Computed values

Within r²SCAN+rVV10, the reaction GeH4(g) → GeH3* + H* (dissociative adsorption) at the two atoms of one dimer (bare Si and bare Si) on clean Si(001)-2×1, calculated in a cell of four dimers (1.18 nm² cell) is found to have a transition-state interatomic distance of the Ge–Si bond made in the reaction of 2.96 Å, a transition-state interatomic distance of the H–Si bond made in the reaction of 1.60 Å, a TS bond length of the Ge–H bond that is cleaved of 1.81 Å and a lower-bound estimate of the transition structure's imaginary frequency of 214 cm-1.